First-principles data

r2SCAN run on amorphous In-Ga-Zn oxide (In:Ga:Zn = 3:2:1), O atom (bonded to 2 In and 1 Ga; 3.03 Å from the defect) at interstitial H (charge -1; as a hydroxyl; nearest metals Ga at 2.3 Å, In at 2.5 Å, Ga at 2.5 Å, In at 2.6 Å and In at 2.9 Å) (remark: such values missed their lab check; a learned potential made the glass; metals trap two of the electrons, and in HSE06 such forms are almost never as stable as charge +1; includes a lasting rearrangement of the glass) finished: nuclear quadrupole coupling constant C_Q of ¹⁷O = 5.30 MHz, η (EFG) = 0.23
HSE06 (partly with r2SCAN force constants) + T-matrix run on 3C-carborundum (F-43m, #216), Mn on the Si site, neutral defect with 3 unpaired electrons (remark: not checked against measurements; leaves out scattering by the defect's spin or reorientation; rough, as its electronic state depends on the k-points; rough, as a distortion around the defect is nearly unstable) finished: lowest phonon scattering resonance frequency (sharp or broad) from phase-shift analysis = 2.0 THz
HSE06 run on wurtzite AlN with Ga on 4.17% of the cation sites and Gd on 4.17% of the cation sites, stress-free, one quasi-random Al44Ga2Gd2N48 cell finished: longitudinal sound velocity v33^D = 10.14 km/s
CCSD(T)//ωB97X-D3(BJ) run on gas-phase dissociative ionization e⁻ + PH2(SMe) → PH2 + SMe⁺ (rearranged) + 2 e⁻ (remark: not checked against measurements) finished: thermochemical threshold at 0 K = 10.56 eV
PBEsol run on Mn 3-atom cluster supported on TiN(111) with a complete O layer occupying the next layer of N sites, no chemical reaction with the support (remark: the same calculation in r2SCAN+rVV10 missed its lab check; an idealized termination) finished: E_upright/heaped − E_flat = 0.59 eV
LAK on r2SCAN geometries run on amorphous ternary oxide containing indium and zinc in a mole ratio of 2 to 1, Zn atom (bonded to 4 O at 1.90 to 2.02 Å) (the lower in coupling of 2 such), quenched sample no. 8, free of defects (remark: such values missed their lab check; a learned potential made the glass; the sign means little, as η is near 1) finished: zinc-67 quadrupolar coupling C_Q = -19.8 MHz
RPBE-D3//r2SCAN+rVV10 run on SiMe3(NHSiMe3) adsorbed on a free monolayer of WSe2, coverage 0.66 per nm², intact (remark: not checked against measurements) finished: E_slab+ads − E_slab − E_ads,free = -0.70 eV
r2SCAN molecular dynamics run on free monolayer of h-BN, one impact of a neutral 25 eV H atom, incident along the normal, aimed at a point 0.1 Å from the highest B atom, on a line that passes 0.10 Å from B at the top and 1.38 Å from N at the top, slab at 0 K, depths below the host's highest atom, negative above it (remark: one trajectory, not a mean) finished: nearest-neighbor distance of the projectile at t = 5.7 fs = 1.60 Å, nearest-neighbor distance of the projectile at t = 6.7 fs = 2.19 Å, nearest-neighbor distance of the projectile at t = 7.8 fs = 2.71 Å
G0W0@ωB97X-D3(BJ)//ωB97X-D3(BJ) run on gaseous BH(NHMe)2, name: bis(methylamino)borane finished: electron binding energy of occupied level 1, numbered downward from the highest with degenerate levels taken together = 8.7 eV, electron binding energy of occupied level 2, numbered downward from the highest with degenerate levels taken together = 10.6 eV, electron binding energy of occupied level 3, numbered downward from the highest with degenerate levels taken together = 12.2 eV, electron binding energy of occupied level 4, numbered downward from the highest with degenerate levels taken together = 13.0 eV, electron binding energy of occupied level 5, numbered downward from the highest with degenerate levels taken together = 13.8 eV, electron binding energy of occupied level 6, numbered downward from the highest with degenerate levels taken together = 14.6 eV
PBEsol ΔSCF on HSE06 geometries run on coherently strained Al0.25Ga0.75As on GaAs(001), Al atom (bonded to 4 As at 2.44 to 2.47 Å; 3.2 Å from the defect's centre; 3.5 Å into the Al0.25Ga0.75As from the interface) at interstitial H (charge +1; 5.6 Å into the Al0.25Ga0.75As from the interface) in a stack (remark: atoms' shifts narrowly missed their lab check; one small model of the interface; the alloy is an ordered stand-in; the frozen core made Al's shifts 12% off in test molecules) finished: Al 2p chemical shift relative to the same atom in the absence of the defect = 0.25 eV, initial-state contribution to the Al 2p core-level shift relative to the same atom without the defect = 0.25 eV, ΔEB^final(Al 2p), screening term only, vs. the same atom without the defect = 0.00 eV
ωB97X-D3(BJ) run on gas-phase SiH2F2···AlH3 adduct formed prior to ligand exchange to SiH3F and AlH2F, singlet state finished: length of the Si–F bond that is cleaved in the reaction = 1.67 Å, Si–F Mayer BO (bond cleaved in the reaction) = 0.82, length of the Al–H bond that is cleaved in the reaction = 1.62 Å, Al–H Mayer BO (bond cleaved in the reaction) = 0.78, Si-H bond distance (bond that forms during the reaction) = 2.31 Å, Mayer bond order of the new Si–H bond made by the reaction = 0.17
optB86b-vdW on r2SCAN geometries run on MoN (Pnma), Li on Mo's site, rich limits set by the pure elements or spontaneous vacancies, ignoring other compounds (remark: not checked against measurements; the perfect host can distort, which makes this less sure) finished: solution energy of Li under Mo-rich conditions, relative to bulk Li = -0.77 eV, solution energy of Li under N-rich conditions, relative to bulk Li = -1.85 eV
r2SCAN run on amorphous ternary oxide containing indium and gallium in a mole ratio of 1 to 2, Ga atom (bonded to 4 O; 3.03 Å from the defect) at an O vacancy (charge 0; the missing O was bonded to 2 In and 1 Ga; nearest metals In at 1.6 Å, Ga at 1.8 Å, In at 2.7 Å, Ga at 3.0 Å and Ga at 3.3 Å) (remark: such values missed their lab check; a learned potential made the glass) finished: ⁷¹Ga quadrupole coupling constant (C_Q) = 24.1 MHz, η (EFG) = 0.39
harmonic transition-state theory on rev-vdW-DF2 run on SiH3Cl* → SiH3* + Cl* on Ni-precovered, Si-terminated NiSi2(111) (15.6 Ni/nm²), 1.15 nm² of surface per periodic cell (remark: this method missed its lab check on clean surfaces' barriers) finished: decadic logarithm of the forward rate coefficient in s⁻¹ at 200 °C = 9.4, decadic logarithm of the forward rate coefficient in s⁻¹ at 300 °C = 10.0, decadic logarithm of the forward rate coefficient in s⁻¹ at 400 °C = 10.4, common logarithm of the rate constant of the back reaction in s⁻¹ per site, at 300 °C and unit coverages = 8.5, log10 of the reaction probability per gas-surface collision at 300 °C = 0.0
RPBE ΔSCF on r2SCAN+rVV10 geometries run on clean Si-Co-Si trilayer-terminated CoSi2(111), C atom (bonded to 3 H and N; C-N 1.49 Å; one of 5 alike) of intact adsorbed Al(NMe2)3, coverage = 0.91/nm2 (remark: its lab check passed, but had no case like this) finished: C 1s core-level binding energy (CLBE, Fermi-level reference, aligned to one measured peak) = 285.45 eV
harmonic transition-state theory on optB88-vdW//rev-vdW-DF2 run on AlH2F_ads → AlHF_ads + H_ads on aluminum-terminated NiAl(100) (remark: the same calculation in rev-vdW-DF2 missed its lab check on barriers) finished: decadic logarithm of the forward rate coefficient in s⁻¹ at 200 °C = 9.5, decadic logarithm of the forward rate coefficient in s⁻¹ at 300 °C = 10.2, decadic logarithm of the forward rate coefficient in s⁻¹ at 400 °C = 10.7, common logarithm of the rate constant of the back reaction in s⁻¹ per site, at 300 °C and unit coverages = 8.4, log10 of the reaction probability per gas-surface collision at 300 °C = 0.0